Formula, Space group, Functional, Remark, Net moment [μB per atom]
Nd3Se4, I-43d, r2SCAN+rVV10, 4f moments left out, 0.00